Relaxed structures from a DFT study of a Ga vacancy near the interface of pseudomorphic Al0.5Ga0.5N on GaN(0001)

They can include metastable forms and reference structures, such as a clean host or a free molecule. Learned potentials proposed many of the starting structures, and made any amorphous part.

A periodic cell (Al40Ga119N160, charge +3), relaxed in r2SCAN:
319
Lattice="12.7344 0 0 0 11.0283 0 0 0 25.6158" pbc="T T T"
N 3.192 1.846 0.673
N 6.367 1.838 0.729
N 9.548 1.836 0.683
N 12.724 1.848 0.717
N 1.589 4.588 0.686
N 4.777 4.591 0.73
N 7.956 4.593 0.682
N 11.142 4.592 0.73
N 3.187 7.338 0.725
N 12.728 7.335 0.679
N 6.365 7.35 0.682
N 9.551 7.352 0.728
N 4.785 10.115 0.679
N 7.959 10.112 0.726
N 11.127 10.115 0.679
N 1.592 10.111 0.783
Ga 4.771 0.925 1.329
Ga 7.963 0.924 1.335
Ga 11.134 0.925 1.328
Ga 1.596 0.977 1.284
Ga 0 3.681 1.345
Ga 3.181 3.675 1.333
Ga 6.374 3.677 1.337
Ga 9.541 3.671 1.324
Ga 1.586 6.418 1.316
Ga 4.79 6.425 1.333
Ga 7.953 6.426 1.321
Ga 11.135 6.425 1.333
Ga 3.228 9.169 1.275
Ga 6.371 9.184 1.317
Ga 9.544 9.189 1.329
Ga 12.687 9.164 1.26
N 1.591 0.942 3.286
N 4.761 0.92 3.302
N 7.959 0.922 3.3
N 11.149 0.92 3.301
N 0.005 3.665 3.311
N 3.175 3.661 3.305
N 6.367 3.675 3.302
N 9.548 3.673 3.294
N 1.589 6.429 3.295
N 4.776 6.429 3.304
N 7.955 6.43 3.293
N 11.143 6.429 3.304
N 3.202 9.178 3.303
N 6.363 9.186 3.292
N 9.551 9.188 3.299
N 12.71 9.175 3.293
Ga 1.588 10.117 3.448
Ga 6.365 1.839 3.918
Ga 9.55 1.84 3.921
Ga 1.591 4.585 3.922
Ga 4.772 4.581 3.914
Ga 7.959 4.592 3.92
Ga 11.142 4.581 3.914
Ga 3.182 7.33 3.895
Ga 6.37 7.348 3.914
Ga 9.545 7.347 3.91
Ga 12.733 7.331 3.898
Ga 4.792 10.123 3.899
Ga 7.956 10.114 3.9
Ga 11.124 10.123 3.898
Ga 0.008 1.83 3.973
Ga 3.171 1.829 3.978
N 6.365 1.833 5.886
N 9.551 1.833 5.888
N 3.201 1.854 5.913
N 12.713 1.855 5.907
N 1.591 4.612 5.891
N 4.769 4.587 5.883
N 7.958 4.594 5.886
N 11.146 4.587 5.883
N 0.011 7.35 5.878
N 3.171 7.35 5.876
N 6.365 7.358 5.886
N 9.55 7.357 5.884
N 4.788 10.125 5.877
N 7.957 10.123 5.871
N 11.128 10.126 5.876
Ga 4.758 0.946 6.516
Ga 7.958 0.93 6.512
Ga 11.16 0.947 6.515
Ga 0.017 3.662 6.505
Ga 3.165 3.664 6.507
Ga 6.368 3.67 6.51
Ga 9.548 3.67 6.51
Ga 1.591 6.419 6.537
Ga 4.809 6.391 6.513
Ga 7.958 6.424 6.516
Ga 11.106 6.391 6.513
Ga 6.414 9.187 6.519
Ga 9.502 9.187 6.518
Ga 3.484 9.031 6.615
Ga 12.43 9.031 6.614
N 1.6 0.782 6.963
N 1.599 0.97 8.153
N 4.782 0.917 8.476
N 7.958 0.916 8.473
N 11.136 0.917 8.475
N 0.002 3.701 8.475
N 3.181 3.703 8.473
N 6.366 3.68 8.473
N 9.55 3.68 8.471
N 1.591 6.442 8.484
N 4.778 6.445 8.469
N 7.958 6.441 8.471
N 11.138 6.445 8.469
N 3.197 9.192 8.474
N 6.364 9.198 8.471
N 9.552 9.197 8.473
N 12.72 9.192 8.471
Ga 6.394 1.852 9.124
Ga 9.522 1.853 9.121
Ga 1.592 4.603 9.136
Ga 4.798 4.615 9.124
Ga 7.959 4.604 9.117
Ga 11.116 4.614 9.124
Ga 12.724 7.306 9.15
Ga 6.378 7.359 9.124
Ga 9.538 7.357 9.127
Ga 7.957 10.116 9.13
Ga 3.344 1.947 9.152
Ga 12.572 1.946 9.156
Ga 3.192 7.305 9.152
Ga 1.59 9.939 9.153
Ga 4.814 10.133 9.154
Ga 11.105 10.132 9.153
N 3.177 1.841 11.044
N 1.589 10.121 11.037
N 0.004 1.839 11.05
N 6.362 1.841 11.07
N 9.554 1.844 11.064
N 1.593 4.607 11.072
N 4.771 4.599 11.069
N 7.96 4.601 11.063
N 11.141 4.599 11.069
N 0.002 7.362 11.073
N 3.179 7.359 11.079
N 6.368 7.358 11.066
N 9.548 7.356 11.071
N 4.778 10.115 11.075
N 7.956 10.112 11.073
N 11.143 10.115 11.075
Ga 1.593 0.932 11.711
Ga 4.785 0.921 11.737
Ga 7.959 0.924 11.72
Ga 11.127 0.92 11.737
Ga 0.001 3.698 11.725
Ga 3.181 3.696 11.735
Ga 6.372 3.684 11.717
Ga 9.544 3.682 11.728
Ga 1.589 6.438 11.743
Ga 4.785 6.437 11.725
Ga 7.956 6.433 11.728
Ga 11.133 6.437 11.725
Ga 3.2 9.192 11.729
Ga 6.374 9.187 11.736
Ga 9.542 9.189 11.726
Ga 12.716 9.191 11.74
N 1.623 0.94 13.638
N 4.74 0.907 13.678
N 7.99 0.942 13.657
N 11.114 0.907 13.678
N 0.031 3.696 13.655
N 3.151 3.659 13.677
N 6.397 3.699 13.655
N 9.52 3.663 13.679
N 1.56 6.42 13.685
N 7.927 6.42 13.68
N 4.805 6.457 13.659
N 11.175 6.456 13.659
N 3.21 9.216 13.654
N 6.334 9.177 13.683
N 9.582 9.213 13.66
N 12.706 9.179 13.677
Ga 0.001 1.843 14.293
Al 3.183 1.842 14.278
Ga 6.37 1.846 14.292
Al 9.548 1.845 14.278
Al 1.591 4.598 14.28
Ga 4.779 4.6 14.293
Al 7.958 4.6 14.276
Ga 11.14 4.6 14.293
Ga 3.185 7.356 14.296
Al 6.368 7.356 14.28
Ga 9.549 7.356 14.294
Al 12.733 7.355 14.282
Ga 1.593 10.117 14.297
Al 4.776 10.114 14.28
Ga 7.96 10.116 14.294
Al 11.14 10.114 14.28
N 3.147 1.821 16.16
N 9.518 1.822 16.162
N 0.031 1.857 16.235
N 6.394 1.858 16.237
N 1.558 4.579 16.163
N 4.803 4.615 16.237
N 7.925 4.579 16.161
N 11.172 4.615 16.237
N 6.333 7.336 16.164
N 12.701 7.338 16.164
N 3.212 7.375 16.239
N 9.58 7.372 16.239
N 1.62 10.132 16.237
N 4.74 10.094 16.162
N 7.987 10.129 16.239
N 11.11 10.094 16.163
Al 1.596 0.925 16.817
Ga 4.765 0.917 16.819
Al 7.963 0.925 16.812
Ga 11.133 0.917 16.819
Al 0.004 3.682 16.813
Ga 3.174 3.674 16.819
Al 6.371 3.682 16.812
Ga 9.541 3.675 16.817
Ga 1.582 6.432 16.82
Al 4.779 6.439 16.814
Ga 7.949 6.431 16.818
Al 11.146 6.439 16.814
Al 3.188 9.197 16.816
Ga 6.358 9.188 16.819
Al 9.555 9.196 16.813
Ga 12.725 9.189 16.822
N 1.625 0.941 18.704
N 7.993 0.942 18.699
N 0.034 3.697 18.701
N 6.401 3.699 18.699
N 4.808 6.456 18.701
N 11.177 6.456 18.701
N 3.216 9.213 18.703
N 9.585 9.213 18.701
N 4.741 0.903 18.771
N 11.11 0.903 18.771
N 3.15 3.659 18.77
N 9.518 3.66 18.768
N 1.559 6.418 18.772
N 7.926 6.417 18.77
N 6.333 9.175 18.771
N 12.702 9.175 18.773
Ga 0.007 1.845 19.344
Al 3.178 1.837 19.343
Ga 6.374 1.845 19.341
Al 9.544 1.838 19.34
Al 1.586 4.594 19.34
Ga 4.783 4.601 19.341
Al 7.953 4.595 19.34
Ga 11.148 4.601 19.341
Ga 3.191 7.359 19.345
Al 6.362 7.351 19.34
Ga 9.557 7.359 19.341
Al 12.728 7.352 19.343
Ga 1.599 10.116 19.347
Al 4.769 10.108 19.343
Ga 7.966 10.117 19.341
Al 11.137 10.108 19.343
N 3.146 1.818 21.236
N 9.514 1.819 21.231
N 1.555 4.576 21.231
N 7.923 4.575 21.232
N 6.331 7.333 21.232
N 12.698 7.334 21.237
N 4.738 10.089 21.236
N 11.108 10.089 21.236
N 0.031 1.857 21.306
N 6.398 1.858 21.301
N 4.806 4.614 21.301
N 11.172 4.614 21.301
N 3.214 7.372 21.308
N 9.58 7.371 21.302
N 1.622 10.128 21.311
N 7.989 10.129 21.301
Al 1.595 0.923 21.871
Ga 4.768 0.917 21.861
Al 7.962 0.923 21.866
Ga 11.13 0.917 21.861
Al 0.003 3.682 21.864
Ga 3.175 3.675 21.862
Al 6.371 3.68 21.866
Ga 9.54 3.672 21.864
Ga 1.582 6.427 21.862
Al 4.781 6.435 21.865
Ga 7.949 6.428 21.863
Al 11.143 6.435 21.865
Al 3.187 9.194 21.872
Ga 6.359 9.185 21.862
Al 9.552 9.193 21.864
Ga 12.725 9.187 21.869
N 1.626 0.938 23.778
N 4.743 0.901 23.826
N 7.993 0.941 23.765
N 11.104 0.901 23.825
N 0.034 3.7 23.763
N 3.149 3.659 23.826
N 6.402 3.697 23.765
N 9.515 3.656 23.828
N 1.557 6.41 23.829
N 7.924 6.413 23.828
N 4.812 6.452 23.765
N 11.175 6.452 23.764
N 3.217 9.212 23.781
N 6.333 9.17 23.827
N 9.584 9.21 23.764
N 12.7 9.171 23.845
Al 3.188 1.842 24.382
Ga 6.373 1.843 24.382
Al 9.545 1.838 24.392
Ga 12.729 1.847 24.37
Al 1.589 4.589 24.392
Ga 4.781 4.595 24.382
Al 7.955 4.593 24.391
Ga 11.144 4.596 24.382
Ga 3.189 7.344 24.371
Al 6.366 7.35 24.389
Al 12.729 7.341 24.383
Ga 9.552 7.354 24.379
Ga 1.595 10.114 24.385
Al 4.781 10.113 24.383
Ga 7.962 10.114 24.378
Al 11.13 10.113 24.383

A periodic cell (Al40Ga119N160, charge +3), relaxed in r2SCAN:
319
Lattice="12.7344 0 0 0 11.0283 0 0 0 25.6158" pbc="T T T"
N 3.159 1.837 0.706
N 6.344 1.842 0.742
N 9.527 1.847 0.685
N 12.709 1.855 0.73
N 1.578 4.596 0.705
N 4.752 4.595 0.748
N 7.936 4.601 0.684
N 11.126 4.612 0.733
N 6.35 7.352 0.69
N 9.54 7.364 0.732
N 12.726 7.368 0.703
N 4.761 10.112 0.704
N 7.951 10.116 0.732
N 11.138 10.117 0.7
N 3.172 7.363 0.751
N 1.585 10.126 0.754
Ga 1.557 0.942 1.316
Ga 4.752 0.918 1.331
Ga 7.944 0.926 1.333
Ga 11.112 0.93 1.313
Ga 3.161 3.669 1.34
Ga 6.357 3.686 1.338
Ga 9.525 3.686 1.318
Ga 12.713 3.693 1.328
Ga 1.574 6.436 1.332
Ga 4.769 6.437 1.344
Ga 7.944 6.437 1.323
Ga 11.134 6.453 1.339
Ga 3.178 9.2 1.347
Ga 6.358 9.186 1.322
Ga 9.546 9.201 1.337
Ga 12.725 9.201 1.338
N 4.731 0.914 3.335
N 7.93 0.925 3.301
N 11.103 0.938 3.299
N 1.508 0.964 3.329
N 6.346 3.681 3.308
N 9.525 3.694 3.288
N 12.7 3.699 3.31
N 1.578 6.427 3.311
N 4.758 6.424 3.318
N 7.952 6.442 3.295
N 11.143 6.467 3.308
N 3.166 9.21 3.348
N 6.364 9.183 3.296
N 9.558 9.209 3.307
N 3.151 3.633 3.354
N 0.023 9.227 3.351
Ga 3.121 1.786 3.9
Ga 6.345 1.846 3.909
Ga 9.507 1.864 3.911
Ga 12.648 1.885 3.923
Ga 1.565 4.592 3.924
Ga 4.752 4.579 3.924
Ga 7.937 4.609 3.918
Ga 11.102 4.631 3.911
Ga 3.168 7.346 3.915
Ga 6.361 7.343 3.92
Ga 0.001 7.372 3.928
Ga 9.54 7.37 3.919
Ga 4.792 10.094 3.921
Ga 7.956 10.114 3.912
Ga 11.137 10.133 3.92
Ga 1.605 10.181 3.892
N 6.344 1.835 5.879
N 9.533 1.869 5.872
N 1.529 4.525 5.89
N 4.707 4.517 5.896
N 7.927 4.604 5.881
N 11.119 4.631 5.875
N 3.161 7.331 5.886
N 6.356 7.319 5.885
N 0.037 7.429 5.897
N 9.563 7.386 5.885
N 4.824 10.066 5.888
N 7.979 10.112 5.878
N 11.201 10.205 5.885
N 2.964 1.513 6.045
N 1.765 10.449 6.043
Ga 11.213 1.061 6.436
Ga 12.641 3.564 6.441
Ga 7.975 0.916 6.511
Ga 6.354 3.672 6.527
Ga 9.523 3.706 6.505
Ga 1.566 6.409 6.529
Ga 4.773 6.388 6.52
Ga 7.972 6.438 6.518
Ga 11.15 6.467 6.513
Ga 6.428 9.145 6.525
Ga 9.581 9.227 6.517
Ga 4.889 0.821 6.56
Ga 3.103 3.666 6.568
Ga 3.318 9.111 6.561
Ga 12.715 9.254 6.565
N 2.136 0.597 6.694
N 1.898 0.734 7.986
N 11.166 0.923 8.416
N 0.003 3.661 8.422
N 4.829 0.884 8.475
N 7.973 0.907 8.464
N 3.18 3.662 8.479
N 6.373 3.665 8.476
N 9.553 3.678 8.46
N 1.595 6.412 8.471
N 4.787 6.409 8.469
N 7.975 6.432 8.469
N 11.155 6.443 8.464
N 3.236 9.143 8.476
N 0.013 9.191 8.476
N 6.396 9.171 8.472
N 9.577 9.2 8.466
Ga 6.41 1.841 9.134
Ga 9.532 1.848 9.101
Ga 3.285 1.852 9.074
Ga 1.584 4.584 9.12
Ga 4.797 4.587 9.13
Ga 7.964 4.601 9.119
Ga 11.118 4.622 9.104
Ga 0.007 7.333 9.124
Ga 3.2 7.295 9.134
Ga 6.385 7.335 9.122
Ga 9.556 7.359 9.117
Ga 1.629 10.005 9.077
Ga 4.824 10.075 9.145
Ga 7.979 10.1 9.124
Ga 11.149 10.117 9.116
Ga 12.523 1.961 9.182
N 0.009 1.831 11.048
N 3.177 1.817 10.995
N 9.565 1.835 11.045
N 11.15 4.59 11.05
N 1.604 10.122 11
N 6.372 1.831 11.069
N 1.593 4.588 11.053
N 4.773 4.581 11.067
N 7.966 4.591 11.06
N 3.185 7.341 11.068
N 6.373 7.343 11.063
N 9.556 7.349 11.063
N 0.012 7.355 11.058
N 4.791 10.099 11.068
N 7.966 10.103 11.067
N 11.154 10.114 11.051
Ga 1.607 0.91 11.697
Ga 4.783 0.907 11.714
Ga 7.968 0.912 11.714
Ga 11.129 0.903 11.734
Ga 0.005 3.695 11.724
Ga 3.182 3.666 11.709
Ga 6.376 3.674 11.717
Ga 9.553 3.673 11.719
Ga 1.594 6.428 11.726
Ga 4.785 6.425 11.719
Ga 7.965 6.427 11.724
Ga 11.147 6.435 11.71
Ga 0.005 9.191 11.707
Ga 3.197 9.183 11.703
Ga 6.382 9.175 11.73
Ga 9.558 9.184 11.712
N 1.625 0.934 13.628
N 0.032 3.689 13.649
N 11.178 6.449 13.648
N 3.212 9.208 13.638
N 9.589 9.207 13.65
N 4.741 0.9 13.662
N 7.995 0.936 13.651
N 11.116 0.901 13.672
N 3.151 3.647 13.658
N 6.4 3.692 13.653
N 9.524 3.656 13.67
N 1.563 6.409 13.673
N 4.808 6.447 13.655
N 7.931 6.413 13.676
N 6.34 9.169 13.678
N 12.712 9.174 13.657
Ga 0.005 1.836 14.287
Al 3.185 1.834 14.269
Ga 6.37 1.837 14.284
Al 9.551 1.839 14.274
Al 1.596 4.591 14.271
Ga 4.777 4.59 14.284
Al 7.961 4.594 14.272
Ga 11.142 4.596 14.288
Al 6.37 7.348 14.275
Al 0.003 7.351 14.267
Ga 3.187 7.35 14.285
Ga 9.555 7.351 14.286
Ga 1.596 10.108 14.284
Al 4.776 10.106 14.266
Ga 7.965 10.108 14.288
Al 11.147 10.105 14.271
N 3.147 1.817 16.154
N 9.518 1.818 16.16
N 0.031 1.854 16.23
N 6.394 1.853 16.231
N 1.558 4.574 16.156
N 4.801 4.61 16.232
N 7.925 4.574 16.159
N 11.172 4.612 16.234
N 6.333 7.331 16.161
N 12.701 7.335 16.154
N 3.211 7.371 16.232
N 9.58 7.369 16.234
N 1.621 10.128 16.229
N 4.739 10.09 16.154
N 7.988 10.126 16.235
N 11.111 10.09 16.156
Al 1.595 0.921 16.812
Ga 4.764 0.912 16.814
Al 7.961 0.921 16.809
Ga 11.133 0.913 16.815
Al 0.004 3.679 16.81
Ga 3.173 3.669 16.816
Al 6.369 3.678 16.808
Ga 9.541 3.671 16.816
Ga 1.582 6.428 16.813
Al 4.777 6.435 16.808
Ga 7.949 6.428 16.815
Al 11.147 6.437 16.809
Al 3.187 9.193 16.809
Ga 6.356 9.185 16.813
Al 9.555 9.193 16.809
Ga 12.726 9.185 16.815
N 1.622 0.94 18.701
N 7.988 0.941 18.7
N 0.031 3.697 18.7
N 6.396 3.697 18.699
N 4.804 6.454 18.7
N 11.174 6.456 18.699
N 3.213 9.212 18.7
N 9.582 9.213 18.699
N 4.737 0.902 18.769
N 11.107 0.902 18.769
N 3.146 3.658 18.77
N 9.514 3.659 18.77
N 1.555 6.416 18.768
N 7.922 6.416 18.77
N 6.329 9.174 18.769
N 12.699 9.174 18.769
Ga 0.003 1.844 19.344
Al 3.174 1.837 19.343
Ga 6.368 1.844 19.342
Al 9.54 1.837 19.34
Al 1.582 4.594 19.342
Ga 4.777 4.601 19.342
Al 7.948 4.594 19.34
Ga 11.145 4.602 19.341
Ga 3.186 7.358 19.343
Al 6.356 7.351 19.34
Ga 9.554 7.359 19.341
Al 12.726 7.351 19.342
Ga 1.595 10.115 19.344
Al 4.765 10.108 19.342
Ga 7.961 10.115 19.341
Al 11.134 10.108 19.341
N 3.139 1.821 21.239
N 9.506 1.821 21.235
N 1.549 4.579 21.237
N 7.913 4.577 21.235
N 6.322 7.335 21.236
N 12.693 7.336 21.237
N 4.731 10.092 21.238
N 11.101 10.092 21.235
N 0.023 1.86 21.309
N 6.387 1.859 21.306
N 4.796 4.616 21.307
N 11.166 4.618 21.305
N 3.206 7.374 21.308
N 9.575 7.374 21.305
N 1.616 10.131 21.309
N 7.982 10.13 21.305
Al 1.587 0.925 21.872
Ga 4.757 0.917 21.87
Al 7.953 0.925 21.868
Ga 11.124 0.917 21.865
Ga 3.166 3.674 21.869
Al 6.361 3.682 21.87
Ga 9.533 3.676 21.864
Al 12.73 3.685 21.869
Ga 1.575 6.432 21.872
Al 4.77 6.438 21.872
Ga 7.942 6.432 21.864
Al 11.139 6.441 21.869
Al 3.18 9.196 21.873
Ga 6.35 9.188 21.868
Al 9.547 9.197 21.869
Ga 12.718 9.189 21.869
N 1.614 0.945 23.778
N 4.726 0.903 23.841
N 7.979 0.946 23.771
N 11.094 0.904 23.835
N 0.024 3.706 23.773
N 3.136 3.659 23.841
N 6.387 3.701 23.774
N 9.504 3.664 23.832
N 1.548 6.418 23.844
N 7.914 6.42 23.831
N 4.797 6.456 23.776
N 11.17 6.464 23.772
N 3.208 9.216 23.779
N 6.321 9.175 23.837
N 9.579 9.218 23.771
N 12.693 9.178 23.84
Al 3.168 1.841 24.399
Ga 6.357 1.845 24.387
Al 9.532 1.844 24.391
Ga 12.721 1.85 24.375
Al 1.579 4.598 24.401
Ga 4.765 4.601 24.391
Al 7.942 4.601 24.392
Ga 11.132 4.608 24.381
Ga 3.178 7.36 24.393
Al 6.353 7.354 24.395
Ga 9.544 7.362 24.383
Al 12.722 7.359 24.401
Ga 1.586 10.117 24.389
Al 4.763 10.112 24.401
Ga 7.953 10.117 24.383
Al 11.131 10.113 24.398

A periodic cell (Al40Ga119N160, charge +3), relaxed in r2SCAN:
319
Lattice="12.7344 0 0 0 11.0283 0 0 0 25.6158" pbc="T T T"
N 6.388 1.849 0.731
N 9.572 1.84 0.696
N 3.207 1.853 0.684
N 1.6 4.596 0.705
N 4.793 4.612 0.733
N 7.976 4.602 0.684
N 11.168 4.595 0.748
N 0.009 7.361 0.705
N 3.191 7.37 0.749
N 6.375 7.362 0.687
N 9.566 7.353 0.735
N 4.774 10.117 0.701
N 7.969 10.115 0.732
N 11.151 10.112 0.704
N 0.023 1.839 0.753
N 1.6 10.126 0.754
Ga 1.635 0.942 1.317
Ga 4.793 0.93 1.314
Ga 7.981 0.926 1.333
Ga 11.154 0.918 1.331
Ga 3.203 3.687 1.317
Ga 6.391 3.692 1.331
Ga 9.559 3.68 1.326
Ga 1.598 6.435 1.332
Ga 7.962 6.437 1.323
Ga 11.157 6.437 1.344
Ga 4.792 6.453 1.339
Ga 0.004 9.194 1.333
Ga 6.37 9.195 1.325
Ga 9.558 9.191 1.335
Ga 0.02 3.674 1.353
Ga 3.19 9.207 1.351
N 4.807 0.939 3.301
N 7.989 0.925 3.301
N 11.18 0.913 3.335
N 1.678 0.965 3.33
N 3.216 3.697 3.303
N 6.39 3.697 3.295
N 9.57 3.679 3.3
N 1.6 6.427 3.311
N 7.959 6.442 3.295
N 11.162 6.424 3.318
N 4.776 6.467 3.308
N 0.015 9.207 3.34
N 6.357 9.208 3.299
N 9.551 9.185 3.304
N 0.03 3.635 3.361
N 3.157 9.229 3.359
Ga 0.06 1.785 3.892
Ga 9.571 1.847 3.913
Ga 3.268 1.887 3.935
Ga 6.409 1.863 3.907
Ga 1.618 4.592 3.923
Ga 4.812 4.631 3.911
Ga 7.98 4.609 3.918
Ga 11.162 4.579 3.925
Ga 0.013 7.346 3.919
Ga 9.555 7.342 3.917
Ga 3.18 7.371 3.924
Ga 6.376 7.372 3.923
Ga 4.78 10.133 3.92
Ga 7.958 10.114 3.912
Ga 11.126 10.094 3.922
Ga 1.574 10.181 3.892
N 9.571 1.835 5.881
N 6.383 1.868 5.87
N 1.652 4.524 5.89
N 11.208 4.517 5.896
N 4.796 4.631 5.875
N 7.989 4.604 5.881
N 0.022 7.33 5.888
N 9.56 7.319 5.883
N 3.145 7.428 5.895
N 6.354 7.387 5.887
N 7.937 10.113 5.878
N 11.092 10.066 5.888
N 4.715 10.203 5.885
N 0.218 1.513 6.043
N 1.414 10.449 6.043
Ga 4.707 1.058 6.437
Ga 3.275 3.565 6.44
Ga 7.94 0.917 6.512
Ga 6.393 3.705 6.505
Ga 9.562 3.672 6.528
Ga 1.617 6.408 6.529
Ga 7.946 6.438 6.518
Ga 11.142 6.388 6.52
Ga 4.766 6.467 6.513
Ga 9.487 9.144 6.525
Ga 6.336 9.228 6.517
Ga 11.026 0.82 6.56
Ga 0.077 3.665 6.569
Ga 12.597 9.11 6.561
Ga 3.202 9.252 6.565
N 1.042 0.595 6.693
N 1.282 0.733 7.984
N 4.751 0.923 8.415
N 3.179 3.662 8.418
N 7.942 0.908 8.464
N 11.087 0.884 8.475
N 0.001 3.662 8.481
N 6.362 3.678 8.462
N 9.542 3.665 8.474
N 1.587 6.412 8.472
N 4.761 6.444 8.464
N 7.942 6.432 8.469
N 11.128 6.408 8.469
N 12.68 9.143 8.475
N 3.168 9.191 8.478
N 6.339 9.201 8.464
N 9.52 9.171 8.474
Ga 6.384 1.847 9.104
Ga 9.506 1.842 9.132
Ga 12.63 1.851 9.077
Ga 1.6 4.584 9.12
Ga 4.796 4.623 9.103
Ga 7.954 4.601 9.118
Ga 11.116 4.587 9.13
Ga 3.174 7.332 9.127
Ga 9.531 7.334 9.124
Ga 12.716 7.296 9.132
Ga 6.36 7.361 9.114
Ga 1.551 10.005 9.076
Ga 4.769 10.117 9.116
Ga 7.935 10.1 9.124
Ga 11.094 10.075 9.145
Ga 3.396 1.964 9.179
N 0.003 1.815 11.001
N 3.171 1.833 11.042
N 4.761 4.59 11.05
N 1.573 10.122 11
N 6.35 1.832 11.05
N 9.544 1.834 11.064
N 1.593 4.588 11.053
N 7.954 4.591 11.06
N 11.138 4.582 11.067
N 9.542 7.341 11.069
N 12.73 7.344 11.063
N 3.169 7.352 11.064
N 6.359 7.352 11.057
N 4.766 10.114 11.05
N 7.945 10.103 11.067
N 11.13 10.099 11.068
Ga 1.576 0.91 11.698
Ga 4.783 0.903 11.734
Ga 7.949 0.912 11.714
Ga 11.128 0.907 11.714
Ga -0.001 3.668 11.698
Ga 3.175 3.693 11.735
Ga 6.362 3.676 11.707
Ga 9.539 3.672 11.727
Ga 1.583 6.428 11.726
Ga 4.771 6.435 11.71
Ga 7.947 6.427 11.723
Ga 11.133 6.425 11.719
Ga 3.176 9.193 11.696
Ga 6.357 9.182 11.722
Ga 9.533 9.177 11.72
Ga 12.719 9.181 11.714
N 1.62 0.935 13.627
N 0.031 3.684 13.635
N 6.393 3.692 13.647
N 4.801 6.449 13.648
N 3.204 9.211 13.634
N 4.738 0.901 13.671
N 7.984 0.936 13.651
N 11.113 0.9 13.662
N 3.15 3.653 13.672
N 9.516 3.656 13.676
N 1.557 6.409 13.673
N 7.922 6.413 13.675
N 11.171 6.447 13.655
N 6.327 9.171 13.673
N 9.576 9.205 13.655
N 12.704 9.171 13.662
Al 3.178 1.835 14.271
Ga 6.367 1.841 14.289
Al 9.547 1.836 14.269
Ga 12.733 1.835 14.284
Al 1.586 4.591 14.271
Ga 4.777 4.596 14.288
Al 7.955 4.594 14.271
Ga 11.142 4.591 14.284
Ga 9.547 7.349 14.289
Al 12.731 7.349 14.27
Ga 3.18 7.352 14.281
Al 6.363 7.35 14.271
Ga 1.589 10.108 14.284
Al 4.769 10.105 14.27
Ga 7.954 10.108 14.288
Al 11.139 10.106 14.267
N 3.147 1.817 16.155
N 9.519 1.816 16.156
N 0.031 1.853 16.229
N 6.395 1.855 16.234
N 1.557 4.574 16.156
N 4.803 4.612 16.234
N 7.925 4.574 16.159
N 11.174 4.61 16.232
N 6.332 7.333 16.159
N 12.701 7.334 16.156
N 3.211 7.371 16.229
N 9.58 7.368 16.236
N 1.62 10.128 16.229
N 4.739 10.09 16.155
N 7.987 10.126 16.235
N 11.111 10.09 16.154
Al 1.596 0.921 16.812
Ga 4.765 0.913 16.815
Al 7.964 0.921 16.809
Ga 11.134 0.913 16.814
Al 0.005 3.678 16.81
Ga 3.174 3.671 16.815
Al 6.372 3.679 16.811
Ga 9.543 3.67 16.813
Ga 1.583 6.428 16.813
Al 4.779 6.437 16.809
Ga 7.949 6.428 16.815
Al 11.148 6.435 16.808
Al 3.187 9.193 16.809
Ga 6.357 9.185 16.814
Al 9.556 9.192 16.808
Ga 12.725 9.185 16.815
N 1.629 0.94 18.701
N 7.997 0.941 18.7
N 0.038 3.696 18.7
N 6.404 3.698 18.701
N 4.811 6.456 18.699
N 11.181 6.454 18.7
N 3.219 9.212 18.7
N 9.589 9.212 18.699
N 4.745 0.902 18.769
N 11.115 0.902 18.769
N 3.154 3.659 18.77
N 9.523 3.659 18.768
N 1.562 6.416 18.768
N 7.93 6.416 18.77
N 6.337 9.174 18.769
N 12.706 9.173 18.769
Ga 0.011 1.844 19.344
Al 3.182 1.837 19.343
Ga 6.378 1.844 19.341
Al 9.551 1.837 19.341
Al 1.59 4.594 19.342
Ga 4.786 4.602 19.341
Al 7.959 4.594 19.34
Ga 11.154 4.601 19.343
Al -0.001 7.351 19.342
Ga 3.193 7.358 19.343
Al 6.365 7.352 19.34
Ga 9.562 7.358 19.341
Ga 1.602 10.115 19.344
Al 4.773 10.108 19.341
Ga 7.97 10.115 19.341
Al 11.142 10.108 19.342
N 3.155 1.822 21.238
N 9.524 1.821 21.236
N 1.562 4.579 21.237
N 7.932 4.577 21.235
N 6.337 7.336 21.235
N 12.706 7.335 21.238
N 4.745 10.092 21.235
N 11.115 10.092 21.238
N 0.038 1.859 21.309
N 6.405 1.859 21.305
N 4.813 4.618 21.305
N 11.182 4.616 21.307
N 3.219 7.375 21.307
N 9.59 7.373 21.306
N 1.628 10.131 21.309
N 7.997 10.13 21.306
Al 1.603 0.925 21.872
Ga 4.775 0.917 21.866
Al 7.972 0.925 21.868
Ga 11.142 0.917 21.869
Al 0.012 3.682 21.872
Ga 3.182 3.677 21.867
Al 6.379 3.683 21.867
Ga 9.551 3.674 21.868
Ga 1.589 6.432 21.872
Al 4.785 6.441 21.869
Ga 7.957 6.432 21.865
Al 11.154 6.438 21.872
Al 3.193 9.197 21.872
Ga 6.364 9.189 21.866
Al 9.562 9.196 21.87
Ga 12.732 9.188 21.871
N 1.639 0.945 23.778
N 4.754 0.904 23.835
N 8.008 0.946 23.771
N 11.122 0.903 23.841
N 0.048 3.699 23.777
N 3.159 3.665 23.836
N 6.413 3.704 23.769
N 9.53 3.661 23.837
N 1.566 6.418 23.844
N 7.934 6.42 23.832
N 4.817 6.464 23.772
N 11.19 6.457 23.776
N 3.225 9.218 23.777
N 6.339 9.178 23.835
N 9.597 9.216 23.774
N 12.71 9.175 23.843
Ga 0.016 1.845 24.388
Al 3.197 1.846 24.387
Ga 6.386 1.848 24.38
Al 9.562 1.841 24.398
Al 1.599 4.598 24.401
Ga 4.793 4.608 24.382
Al 7.969 4.601 24.392
Ga 11.16 4.601 24.391
Al 0.006 7.356 24.404
Ga 3.196 7.363 24.391
Al 6.374 7.358 24.394
Ga 9.564 7.357 24.385
Ga 1.604 10.117 24.389
Al 4.78 10.114 24.398
Ga 7.972 10.117 24.383
Al 11.149 10.111 24.401
